Calculations on KTaO2Cl2 (P4/mmm) with r²SCAN yield a theoretical bandgap energy of 2.39 eV.

Calculations on Sr3Al2O5Te (P213) with HSE06 yield a theoretical minimum direct energy gap of 3.37 eV.

With r²SCAN+rVV10, we obtain for AgAlI4 (I41/a) (remark: without LO-TO splitting) a highest phonon wavenumber at q = 0 (without LO–TO splitting) of 366 cm⁻¹.

Calculations on Sc3PtBe3Si2 (P-62m) with r²SCAN yield an electron-phonon resistivity at 300 K of 32.0 μΩ-cm.